Calculated properties

compound  symmetry  case  theory  remark  result
NaPbLaSn(P2S6)2  P1, #1  -  r2SCAN  -  density 3.56 g cm⁻³; decomposition energy (negative if stable) 4 meV atom⁻¹; cohesive energy Ec 3.81 eV/atom
Cs4ZnGa2SnTe8  P2, #3  -  r2SCAN  -  LTC in the direction of easiest heat flow at 300 K from the phonon Boltzmann equation at the r2SCAN level 0.64 W/m·K
ZnBeTe2  I-42d, #122  -  HSE06  -  magnetic moment 0.00 Bohr magnetons per atom
K2BaHgSb2  Pmc21, #26  -  PBE0  -  atomic volume 37.2 Å^3/atom
beryllium diphosphide (BeP2)  P21/c, #14  carriers: holes  HSE06 with spin-orbit coupling where it matters, at 300 K  -  hole density-of-states effective mass (HSE06) 1.24 m_e
NaNiGa2Al4  P4/mmm, #123  -  PBEsol  -  resistivity ρ at 300 K 10.6 uOhm cm
Hf4Ni4Ga2SbAs  I-42m, #121  -  r2SCAN  -  density 10.41 g cm⁻³; decomposition energy (negative if stable) 25 meV atom⁻¹; cohesive energy Ec 5.33 eV/atom
ilmenite TiSnO3  -  -  HSE06+D3  with a line 92% as strong at 415 cm⁻¹  position of the strongest IR peak (HSE06) 268 cm^-1
L10 MnPd  -  -  r2SCAN  -  bulk modulus K 143 GPa
HgZnGeS4  I-4  -  r2SCAN  -  bulk modulus K 43 GPa
Li2CuSb  P63/mmc, #194  -  r2SCAN  -  density 4.58 g cm⁻³; decomposition energy (negative if stable) 27 meV atom⁻¹; cohesive energy Ec 2.88 eV/atom; DOS at EF 0.08 per eV per atom
Zn2GeS4  I-4  -  r2SCAN  -  density 3.81 g cm⁻³; decomposition energy (negative if stable) 19 meV atom⁻¹; cohesive energy Ec 3.38 eV/atom